Simulation summary

| formula | system | functional | remark | lower limit of log10 of the uptake rate on Ru(0001) over that on SiOCH (250 °C) | lower limit of log10 of the uptake rate on Ru(0001) over that on SiOCH (350 °C) | upper limit of log10 of the uptake rate on Ru(0001) over that on SiOCH (250 °C) | upper limit of log10 of the uptake rate on Ru(0001) over that on SiOCH (350 °C) |
|---|---|---|---|---|---|---|---|
| bare Ru(0001) versus methylated amorphous SiO2 (a model of SiOCH), with 2.8 Si-CH3 and 1.4 OH per nm² | initial uptake of tricarbonyl(2,3-dimethylbutadiene)ruthenium after the inhibitor 3-hexyne (100 Pa; a layer with a one-molecule gap in each cell wherever it stays), precursor at 10 Pa | transition-state theory on rev-vdW-DF2//r2SCAN+rVV10 (no better than guessing on published processes) | this method missed its lab check on sticking probabilities; first steps on ideal surfaces, not a film's selectivity; one patch of a glass that a learned potential made; the limits are for a further step that takes 1 s or no time; the slab may have a lower form; this approach missed its lab check on selectivity; uptake on Ru(0001) is rough; uptake on SiOCH may be too low | -4.0 | -3.4 | -1.6 | -1.0 |